Within rev-vdW-DF2, SiH3SiHSiH3 on silicon-terminated tetragonal MoSi2(112) with a pre-existing C6H6 coverage of 1.8 per nm² (in-plane cell area 1.65 nm²) is found to have a shortest bond from adsorbate Si to surface Si of 2.38 Å, a longest Si-H bond length within the adsorbate of 1.51 Å and a longest Si-Si bond length within the adsorbate of 2.37 Å.